L21 ScCu₂In(110) (11.2 Å film) was studied in MACE-MPA-0 (machine-learned potential), where its surface formation energy equals 1.16 J/m².
Within DFT-LDA, a (001) film of MoSi2 (about 8 Å thick, with Ge for the outermost Si) is found to have an average nearest-neighbor distance ⟨dNN⟩ of 2.579 Å, a thickness between the outermost atoms of 6.566 Å and a first-neighbor distance from a substitutional site to the film's host atoms of 2.628 Å.
CaV₂O₆(110) (space group C2/m, monoclinic) (6.9 Å film) was studied in DFT (PBE), where its average nearest-neighbor distance ⟨dNN⟩ equals 1.761 Å, its film thickness t from the outermost nuclear positions equals 5.844 Å and its closest atom–atom distance equals 1.646 Å.
Within PET-OMat-S (machine-learned potential), In3P2As (space group I-4m2) (remark: without LO-TO splitting) is found to have a highest optical phonon frequency at Γ of 302 cm^-1.
Within DFT (PBEsol), a neutral native Na interstitial (Naᵢ) in Na₂Zn₃Te₄ (space group P4̄3m, cubic) (36-atom cell, from the pure elements) (remark: doubtful: the cells may differ in a second way, such as a distortion that only some of them made, so their differences needn't come from the stated change) is found to have a formation enthalpy of -0.87 eV.
Within HSE06+D3(BJ), a sheet of Bi5SbSe9 is found to have a CBM depth below vacuum of 4.81 eV.
Within PET-OMat-S (machine-learned potential), the (11-20) surface of Ga3AlAs4 (space group P3m1) (10.0 Å film) is found to have a surface formation energy of 0.52 J/m².
Li₂MgPb(0001) (space group P6₃/mmc, hexagonal) (13.0 Å film) was studied in PET-OMat-S (machine-learned potential), where its surface formation energy equals 0.28 J/m².
Within r2SCAN meta-GGA, a neutral Li vacancy (site 1 of 6) in Li7Sn2 (space group Cmmm) (36-atom cell, Sn-rich) is found to have a formation enthalpy of 0.27 eV.
Within DFT (PBEsol), fluorite-type PtAl₂(110) (8.3 Å film) is found to have a N(E) within ~0.2 eV of EF of 0.434 states/eV per atom.
A N-on-C substitution (N_C) (site 6 of 8) in HfSi₇C₈ (space group Pm, monoclinic) (3.12% N) was studied in DFT (PBEsol), where its a equals 5.442 Å, its lattice parameter b equals 3.127 Å, its unit-cell parameter c equals 10.29 Å, its average distance from the impurity site to the 4 nearest atoms equals 1.938 Å and its change in cell volume per atom equals -0.257 %.
Within PET-MAD-S 1.6 (machine-learned potential), 211 MAX phase Zr₂AlC is found to have a ΔEf of -0.77 eV per atom.
ordered Sn₀.₂₅Ge₀.₇₅(101̄0) (space group P3̄m1, trigonal) (10.8 Å film, hydrogen-capped) was studied in r2SCAN meta-GGA, where its IP equals 4.39 eV.
An isolated sheet of WCTe (space group Cmc2₁, orthorhombic) (2 layers) was studied in PBE+D3(BJ), where its average nearest-neighbor distance ⟨dNN⟩ equals 2.318 Å, its thickness between the outermost atoms equals 14.46 Å and its mean spacing of neighbouring layers equals 8.363 Å.
V₃IrO₈ (space group P2/m, monoclinic) was studied in BLYP, where its N(E) within ~0.4 eV of EF equals 0.522 states/eV per atom, its spin polarization P close to the Fermi level equals 61.64 % and its maximum local spin moment equals 0.859 μB.
Within optB88-vdW, Se substituting for P (site 2 of 3) in Ga2BP3 (space group Cc) (1 in 18) (remark: doubtful: it includes the strain energy of another functional's geometry) is found to have a ΔE_sub of 1.04 eV.
In₄Ga₂Al₃Sb₃As₆ (space group Cm, monoclinic) was studied in PBE+D3(BJ) (remark: doubtful: it includes the strain energy of another functional's geometry), where its enthalpy of mixing ΔH_mix from the P3m1 end members Ga₂AlSbAs₂ and In₂AlSbAs₂ equals 2.366 meV per atom.
Within PBEsol+D3, CuAu-ordered Al₀.₅Ga₀.₅N is found to have a highest zone-center phonon frequency of the computed cell of 710.2 cm^-1.
A neutral Al monovacancy (V_Al) in ordered Al₀.₂₅In₀.₇₅P₀.₅As₀.₅ (space group Pm, monoclinic) (32-atom cell, from the pure elements) was studied in PET-OMat-S (machine-learned potential), where its formation enthalpy equals 4.11 eV.
Within r2SCAN+D3(BJ), a sheet of α-PtO2 (space group P-3m1) (1 layer) is found to have a CBM depth below vacuum of 5.30 eV.
CuAu-I ordered In₀.₅Ga₀.₅As was studied in DFT (PBE), where its cell volume per atom equals 27.1 A^3/atom.
Within HSE06@PBE, an isolated sheet of brucite-type H₂ZnO₂ (3 layers) is found to have a CBM depth below vacuum of 1.13 eV.
The (100) surface of HfZrO4 (space group P21) (15.1 Å film) was studied in DFT (PBE) (remark: doubtful: it includes the strain energy of another functional's geometry), where its surface formation energy equals 1.54 J/m².
ordered ZnS₀.₅Se₀.₅ (space group Cm, monoclinic) was studied in DFT (PBEsol), where its cell volume per atom equals 20.7 A^3/atom.
L21 Co₂CrSi was studied in PET-OMat-S (machine-learned potential), where its cell volume per atom equals 11.2 A^3/atom.
ordered Ga₀.₅Al₀.₅(100) (space group C2/m, monoclinic) (14.2 Å film) was studied in r2SCAN meta-GGA (remark: doubtful: the k-mesh, or the interpolation on it, may be too coarse), where its N(E) within ~0.2 eV of EF equals 0.304 states/eV per atom.
A neutral native Ti interstitial (Tiᵢ) in B27 TiSi (32-atom cell, Ti-rich) was studied in PET-OMat-S (machine-learned potential), where its formation enthalpy equals 5.00 eV.
Within DFT (PBEsol), ordered AlP₀.₆As₀.₄ (space group R3m, rhombohedral) is found to have a polycrystalline transverse sound velocity of 3.839 km/s and a Debye temperature from elastic constants of 458.2 K.
Within DFT (PBE), beta-Ge3N4 (space group P63/m) is found to have a cell volume per atom of 12.9 A^3/atom.
Within DFT (PBE), ordered ScTa₀.₅Nb₀.₅O₄ (space group P2, monoclinic) is found to have a cell volume per atom of 11.9 A^3/atom.
Within DFT (PBE), a neutral Al antisite on the P site (Al_P) in zinc-blende AlP (32-atom cell) is found to have a total magnetization of the cell of 1.998 μB and a maximum local spin moment of 0.166 μB.
Within PBE+D3(BJ), Al₂NP(112̄0) (space group R3m, rhombohedral) (8.6 Å film) (remark: doubtful: it includes the strain energy of another functional's geometry) is found to have a surface formation energy of 0.74 J/m².